Calculated properties

interface between Cd(0001) and fluorite-type CaF2(111) | r²SCAN+rVV10 (remark: this method failed a lab check: a work of adhesion's change between two substrates) | ideal work of separation (W_sep): 0.34 J m⁻² | min(W_sep, 2γ_metal): 0.34 J m⁻² | Young's contact angle: 105 deg